DFT results

- ordered Zn0.5Hg0.5Se0.5Te0.5(11-20) surface [R3m, #160], slab thickness = 8.8 Å: HSE06 hybrid DFT ionization energy 5.8 eV
- ordered Sr0.5Ca0.5O(11-20) surface [P-6m2, #187], slab thickness = 5.1 Å: PBE+D3(BJ) ionization energy 2.4 eV
- RbLaO2 [R-3m], (11-20) surface, 7.5 Å film: r2SCAN meta-GGA ionization energy 3.3 eV
- Ge2N2O [Cmc21], (010) surface, 5.8 Å film: HSE06@PBE ionization energy 7.3 eV
- GaAl2As3(100) surface [I-4m2, #119], slab thickness = 8.0 Å: r2SCAN+D3(BJ) ionization energy 5.5 eV
- ordered Mg0.5Zn0.5O(11-20) surface [R-3m, #166], slab thickness = 7.5 Å: DFT (PBE) ionization energy 4.7 eV
- ordered WS1.5Se0.5 [Cm, #8], two-dimensional structure, 2-layer slab: DFT-LDA (remark: doubtful) ionization energy 5.1 eV
- vacancy-ordered double perovskite K2PtBr6 [Fm-3m], (111) surface, 6.1 Å film: DFT (PBE) ionization energy 6.3 eV
- W2MoS5Te [Cm], sheet, 2 layers: PBE+D3(BJ) (remark: doubtful) ionization energy 5.6 eV
- In5As4Sb [I-4m2], (100) surface, 8.8 Å film: PBE+D3 ionization energy 4.6 eV
- Mg2AsI(11-20) surface [P3m1, #156], slab thickness = 8.2 Å: HSE06@PBE ionization energy 5.3 eV
- alpha-quartz SiO2(0001) surface, slab thickness = 5.4 Å: HSE06@PBE ionization energy 9.6 eV [measured: SiO2 (amorphous): ionisation energy 9.4 eV]
- SrMgSe2 [P4/mmm], (110) surface, 14.8 Å film: r2SCAN meta-GGA ionization energy 4.6 eV
- In2GaP3(100) surface [Imm2, #44], slab thickness = 6.0 Å: PBE+D3(BJ) ionization energy 5.1 eV
- BaHfS3 [P3m1], (11-20) surface, 4.4 Å film: DFT (PBEsol) ionization energy 5.4 eV
- HgS, (110)-oriented slab, t ≈ 12 Å, outermost S atoms replaced with Se: WC ionization energy 5.3 eV